harmonic transition-state theory on optB88-vdW//rev-vdW-DF2 gives the elementary step ZnCl2* → ZnCl* + Cl* on Zn-covered Ru(0001) with 15.7 preadsorbed Zn atoms per nm² (supercell area of 1.02 nm²) (remark: the same calculation in rev-vdW-DF2 missed its lab check on clean surfaces' barriers) a 200 °C forward rate constant, log10(k/s⁻¹) of 11.9, a 300 °C forward rate constant, log10(k/s⁻¹) of 12.0, a 400 °C forward rate constant, log10(k/s⁻¹) of 12.0, a log₁₀(k_−1/s⁻¹), reverse step, per site with θ = 1 for each reacting adsorbate, T = 300 °C of 11.1 and a common logarithm of the reaction probability per molecule striking the surface from the gas at 300 °C of 0.0. optB88-vdW//rev-vdW-DF2 gives Si3H8* on NbSi2(10-12) (Si-terminated) with 16.3 F per nm² pre-adsorbed (supercell area of 1.53 nm²) (remark: the same calculation in rev-vdW-DF2 missed its lab check on clean surfaces; the surface itself rearranges; the layer rearranges into a lower form than its reference; it may split as it lands; an adsorbed state may be short-lived; the layer has a lower arrangement that the search missed; may include a further rebuilding of the surface; it binds differently on the clean surface) an adsorption energy penalty vs. the clean surface (positive = weaker binding) of 0.43 eV. LAK on r2SCAN geometries predicts that an O atom (bonded to 1 In and 2 Ga; 3.78 Å from the defect) at an O vacancy holding one H (charge +1; as H on metal; the missing O was bonded to 2 In and 2 Ga; nearest metals Ga at 1.9 Å, Ga at 2.4 Å, In at 2.4 Å, In at 2.8 Å and In at 3.4 Å) in amorphous In-Ga-Zn oxide (In:Ga:Zn = 2:3:1) (remark: such values missed their lab check; a learned potential made the glass) has a C_Q (e²qQ/h) of ¹⁷O of 5.28 MHz. HSE06 on r2SCAN geometries gives Cl_i at the 90° Shockley partial in Si (space group Fd-3m, No. 227) (Burgers vector 1/6⟨112⟩, line along ⟨110⟩, glide plane (111), core structure: glide set, with the single-period reconstruction, one defect per 15.4 Å of line) (remark: not checked against measurements) a ground-state charge of the core-segregated defect with EF at the middle of the band gap of 1 e, a thermodynamically stable defect charge state in bulk, midgap Fermi level of 1 e, a core-site defect level (+1/-1) above bulk Ev of 0.82 eV and a Fermi level above the bulk VBM at which the defect in the bulk changes between charge states +1 and 0 of 1.10 eV. r2SCAN+rVV10 gives the Fe interstitial in zinc-blende ZnTe a QTAIM charge of the Fe atom with the defect in the +2 charge state of 0.82 e and a QTAIM charge of the Fe atom with the defect in the +1 charge state of 0.56 e. ωB97M-V/SMD//B3LYP-D4 gives H3PO4(aq) cleavage of Si-O in Si(CH2NH2)(OH)2-OSiH3, a model cluster for a low-k film or a monolayer of silane (1 M etchant, 3 more waters treated explicitly, associative channel) (remark: this method missed its lab check; the change with temperature is unreliable) a Δ‡G at 80 °C (greatest increase from the reactants or any preceding local minimum) of 50.9 kJ mol⁻¹, a log10 of the per-bond transition state theory rate in s⁻¹ at 80 °C in 1 M etchant of 5.3, a Δ‡G at 160 °C (greatest increase from the reactants or any preceding local minimum) of 52.6 kJ mol⁻¹ and a log10 of the per-bond transition state theory rate in s⁻¹ at 160 °C in 1 M etchant of 6.6. DD-r2SCAN gives a defect pair of Ti incorporated on the Mg sublattice and the H interstitial in rock-salt MgO (lowest-energy configuration for each charge state) (remark: the supercell may bias an open shell's anisotropy; not checked against measurements) a lowest (most negative or least positive) strain derivative of the formation energy among defect orientations, (001) biaxial tension, q = 0 of -129 meV/%, a largest (most positive or least negative) strain derivative of the formation energy among defect orientations, (001) biaxial tension, q = 0 of -129 meV/%, a strain sensitivity of the defect formation energy under [110] uniaxial tensile stress, signed minimum over orientations (q = 0) of -69 meV/% and a strain sensitivity of the defect formation energy under [110] uniaxial tensile stress, signed maximum over orientations (q = 0) of -51 meV/%. rev-vdW-DF2 gives the band of the O-H stretch of weakly hydrogen-bonded OH bonded to two Hf (the higher in wavenumber of 2 such; one mode per cell) at the reacting site after the step O-H* + (O)2HfCl2* → (O)3HfCl* + HCl (earlier: HfCl4 binds at O-H and loses Cl as HCl, then the grafted group loses Cl as HCl to another O-H; one surface proton had also moved) on hydroxylated (001) face of monoclinic-phase HfO2 with bridge-bonded OH at an areal density of 7.6 nm⁻² (1.1 nm² surface cell) (remark: the product may have lower forms) an average length of the stretching bonds of 0.977 angstrom. HSE06 gives Mn on Ga's site in β-Ga2O3 (space group C2/m) (charge -1, spin 5/2, on the Ga site with 6 O at a mean 2.00 Å, about Cs symmetry, nucleus: Mn with 6 O at 2.06 to 2.25 Å, part of the defect and with the most spin) a site spin magnetisation (Voronoi-cell integration) of 4.626 electrons, a s-projected spin magnetization within the atom's PAW sphere of 0.020 electrons, a local p-channel spin population (PAW-sphere projection) of 0.024 electrons and a d-projected spin magnetization within the atom's PAW sphere of 4.522 electrons. r²SCAN predicts that an O atom (bonded to 2 Ga and 2 Zn; 2.92 Å from the defect) at an O vacancy holding two H (charge +2; as one H on metal and a hydroxyl; the missing O was bonded to 3 Ga and 1 Zn; nearest metals Ga at 1.8 Å, Ga at 2.0 Å, Ga at 2.4 Å, Zn at 2.7 Å and Ga at 3.5 Å) in amorphous In-Ga-Zn oxide (In:Ga:Zn = 1:4:1) (remark: such values missed their lab check; a learned potential made the glass) has a C_Q (e²qQ/h) of ¹⁷O of 3.05 MHz and a quadrupolar asymmetry of 0.82. HISS + one-dimensional multiphonon theory with HSE06 coupling predicts that Cl on C's site next to a vacancy of Si in 4H-SiC (space group P63mc) (on the hexagonal site of C and the quasi-cubic site of Si, net spin 1 μB at charge 0 and 0 μB at charge -1) (remark: other routes probably dominate; such values missed their lab check badly, and real capture can be far faster) has a direct multiphonon electron capture cross-section at 300 K, charge state 0 of 9.7e-19 cm². RPBE ΔSCF on r2SCAN+rVV10 geometries predicts that an O atom (bonded to 3 Ti of the surface; one of 2 alike) of reacted RuO4 (split into ORu (on Ti) and 3 × O (on Ti)) on pristine Ti(0001) (adsorbed at an areal density of 0.84/nm²) (remark: its lab check passed, but had no case like this; other products may be lower) has a BE(O 1s) relative to the Fermi edge with single-line experimental calibration of 530.40 eV. r²SCAN predicts that a Zn atom (bonded to 5 O; 2.54 Å from the defect) at interstitial H (charge +1; as a hydroxyl; nearest metals Ga at 2.3 Å, Zn at 2.4 Å, Zn at 2.5 Å, Zn at 2.7 Å and Ga at 2.9 Å) in amorphous oxide with a metal composition of In:Ga:Zn = 1:3:2 (remark: such values missed their lab check; a learned potential made the glass; includes a lasting rearrangement of the glass) has a C_Q(⁶⁷Zn) of -16.2 MHz and a quadrupolar asymmetry of 0.51. detailed balance with unit sticking on r2SCAN+rVV10//rev-vdW-DF2 predicts that MeCpH(ads) on Ir(100) (MeCpH: 1-methylcyclopentadiene) (remark: the same calculation in rev-vdW-DF2 missed its lab check on binding energies) has a base-10 logarithm of the desorption rate constant in s⁻¹ at 200 °C of -17.6, a base-10 logarithm of the desorption rate constant in s⁻¹ at 300 °C of -11.2 and a base-10 logarithm of the desorption rate constant in s⁻¹ at 400 °C of -6.7. optB88-vdW//rev-vdW-DF2 predicts that the reaction Sc(N(CH3)2)2* → Sc(N(CH3)2)* + N(CH3)2* on Sc/Si-terminated ScSi(010) (axes c < a < b) (remark: the same calculation in rev-vdW-DF2 missed its lab check; the saddle has no imaginary mode on a rigid slab) has a reaction barrier measured from the adsorbed reactant of 1.13 eV. r2SCAN on HSE06 geometries predicts that a defect pair of Si incorporated on the Al sublattice and the H interstitial in theta-Al2O3 (charge +1, spin 1/2, on the Al site with 4 O at a mean 1.77 Å, about C1 symmetry, nucleus: O with 1 H at 1.41 Å and 3 Al at 1.80 to 1.94 Å, 1.41 Å from the atom with the most spin) (remark: this charge is never the stable one) has a site spin magnetisation (Voronoi-cell integration) of 0.201 electrons. r²SCAN predicts that missing O atom near the interface of a Si2N2O film on Si(001) (distance to interface 1 = 2.7 Å, in a-Si2N2O, Si coordination number 2) (remark: one site in one model; shallow levels aren't counted; the defect moves or rebonds away from this site) has a charge state stable for all Fermi levels in the Si band gap of 0.00 e. r2SCAN+rVV10 gives SiMe3(NMe2) adsorbed on α-cristobalite SiO2(101) with 4.9 Cl per nm² (molecularly adsorbed at 0.61 per nm²) a shortest nonbonded N···Cl distance between adsorbate N and surface Cl of 3.20 angstrom. r2SCAN on HSE06 geometries predicts that F on O's site next to a vacancy of O in HfSiO4 (space group I41/amd) (charge -2, spin 1/2, about Cs symmetry, nucleus: O with 1 Si at 1.62 Å and 2 Hf at 2.11 to 2.25 Å, 3.91 Å from the atom with the most spin, mean of 2 alike) (remark: the sign means little, as η is near 1) has an electric quadrupole interaction constant eQV_zz/h of O-17 of 2.36 MHz. LAK on r2SCAN geometries predicts that an In atom (neighbours O at 2.06, 2.09, 2.14, 2.16 and 2.33 Å; nearest metal In at 3.23 Å; 7.03 Å from the defect) at an O vacancy holding one H (charge 0; as H on metal; the missing O was bonded to 2 Ga and 1 Zn; nearest metals Ga at 1.7 Å, Zn at 2.0 Å, Ga at 2.3 Å, Zn at 3.2 Å and Ga at 3.3 Å) in amorphous oxide with a metal composition of In:Ga:Zn = 1:3:6 (remark: not checked against measurements; a learned potential made the glass; the isotropic part lacks core polarization; this form is never the stable one in HSE06) has an isotropic hyperfine constant A_iso of ¹¹⁵In of 65.4 MHz, a ¹¹⁵In hyperfine interaction along the principal axis of weakest coupling of 62.9 MHz, an intermediate-magnitude principal value of the ¹¹⁵In hyperfine tensor of 63.0 MHz and a ¹¹⁵In hyperfine interaction along the principal axis of strongest coupling of 70.1 MHz. r2SCAN with half a core hole gives the O atom (of those within 4 Å) whose 1s level changes most at an O vacancy (charge +2) in low-density a-InGaZnO4 (ρ = 4.75 g/cm³) (remark: such values missed their lab check; a learned potential made the glass; some sites aren't minima in HSE06; some sites include a lasting rearrangement of the glass) an O K-edge absorption onset averaged over the 3 sites bonded to 3 In and 1 Zn (0.25 Mb threshold, 1 eV broadening, calibrated to the measured ZnO peak) of 530.78 eV, an O K-edge absorption onset averaged over the 6 sites bonded to 1 In and 2 Ga (0.25 Mb threshold, 1 eV broadening, calibrated to the measured ZnO peak) of 531.94 eV, a mean O K-edge NEXAFS onset of the 5 sites having 1 In, 1 Ga and 1 Zn as bonded neighbours (threshold of 0.25 Mb, spectra broadened by 1 eV and calibrated to the experimental peak of ZnO) of 531.95 eV, an O K-edge NEXAFS centroid position (528 to 548 eV, broadened by 1 eV, energy axis calibrated on the experimental ZnO peak, mean of 36 absorbing sites) of 538.73 eV, a centre of gravity of the oxygen K-edge X-ray absorption from 528 to 548 eV, with 1 eV broadening and the energy scale set by the measured ZnO peak, smallest of 36 site values of 538.13 eV and an O K-edge absorption centroid (528–548 eV, 1 eV broadening, calibrated to the measured ZnO peak, maximum over 36 sites) of 539.35 eV. ωB97M-V/SMD//B3LYP-D4 gives the first intermediate on the reaction path for Zr–O cleavage by HF2⁻(aq) in ZrO2 modeled as the Zr(OH)3-OZr(OH)3 cluster (2 further explicit waters, etchant at 1 mol/L, a path on which the metal first binds the new group; at this point: with the bond whole and a new group other than water on the metal) a bond order (Wiberg) of the Zr–O linkage to the departing fragment of 0.88, an IAO partial charge of the central Zr of 1.78 e, a partial charge on the leaving oxygen from intrinsic atomic orbital analysis of -0.83 e and a bond order (Wiberg) of the new Zr–F linkage of 0.60. HSE06-D3(BJ)//r2SCAN+rVV10 gives the etch step (*Ge)GeF3 + HF(g) + NH3(g) → *GeH + GeF4(g) + NH3(g) (HF breaking the last Ge-Ge back bond, with NH3 as the proton's relay; once the site has reacted with 2 HF) on H-terminated Ge(100)-(2×1) (one H per dimer atom) (cell area 1.28 nm²) (remark: its k-points omit Γ, so the gap may be too wide) a calculated Eg of the thin slab before reaction, surface states included of 1.85 eV, a highest occupied level of the slab relative to the vacuum level before reaction of -5.67 eV and an E_LUMO (slab, before reaction, vs. vacuum) of -3.82 eV. HSE06 on r2SCAN geometries predicts that a Ga atom (neighbours O at 1.81, 1.87 and 1.93 Å; nearest metal Ga at 2.97 Å; 1.5 Å from the defect) with the most spin in its sphere at an O vacancy (charge +1; the missing O was bonded to 3 Ga; nearest metals Ga at 1.5 Å, Ga at 1.7 Å, Ga at 3.0 Å, Ga at 3.2 Å and Ga at 3.6 Å) in a-Ga-Zn-O (cation ratio Ga:Zn = 5:1) (remark: not checked against measurements; a learned potential made the glass; this method's Ga and In couplings were 30 to 70% too small in two measured radicals; the isotropic part lacks core polarization; this form is never the stable one in HSE06) has a ⁶⁹Ga isotropic hyperfine coupling constant of 1069 MHz, a smallest-magnitude principal component of the ⁶⁹Ga HFC tensor of 1010 MHz, an intermediate-magnitude principal value of the ⁶⁹Ga hyperfine tensor of 1017 MHz and a ⁶⁹Ga HFC tensor principal value of greatest magnitude of 1181 MHz.